Computed values

| formula | space group | system | functional | remark | result | observed |
|---|---|---|---|---|---|---|
| NiCu$_3$(110) slab | Pmmm | 4.2 Å film | DFT (PBE) | - | E$_{surf}$ 1.5 J m-2 | - |
| InGaAlP$_3$ | P3m1 | neutral P vacancy (V$_{\mathrm{P}}$) (next to 3 Al and 1 Ga), 36-atom cell, from the pure elements | r²SCAN+D3(BJ) | doubtful: it includes the strain energy of another functional's geometry | ΔE$_f$ 4.8 eV | - |
| Pt$_2$S$_2$SeTe | P3m1 | - | rev-vdW-DF2 | - | a-axis length 3.773 Å; lattice parameter c 9.730 Å | - |
| Ru | - | - | DFT (PBE) | - | a-axis length 2.719 Å; lattice parameter c 4.294 Å; mass density 12.21 g cm⁻³; mean distance to the closest neighbouring atom 2.660 Å; shortest interatomic distance d$_{min}$ 2.660 Å | a = 2.704, c = 4.281 Å (293 K), density 12.1 g/cm³ (hexagonal, 293 K) |
| ScYO$_3$ | R3c | Cl atom occupying an O lattice site (Cl$_{\mathrm{O}}$), 8.33% Cl | r2SCAN meta-GGA | - | a-axis length 5.643 Å; lattice parameter c 15.05 Å; avg. dopant–NN distance (4 neighbors) 2.692 Å; change in average atomic volume 7.029 % | - |
| ZrSnSe4 | P2/m | Te substituting for Se (next to 2 Sn and 1 Zr), 1 in 16 | PET-OMat-S (machine-learned potential) | doubtful: it includes the strain energy of another functional's geometry | substitutional energy 0.5 eV | - |
| Li$_2$BiNbO$_6$ | C2/m | - | HSE06 hybrid DFT | - | calculated electronic band gap 3.1 eV | - |
| GeSi$_4$C$_4$Sn | P3m1 | neutral C vacancy (V$_{\mathrm{C}}$) (site 3 of 4), 30-atom cell, from the pure elements | DFT-LDA | doubtful: it includes the strain energy of another functional's geometry | ΔE$_f$ 2.5 eV | - |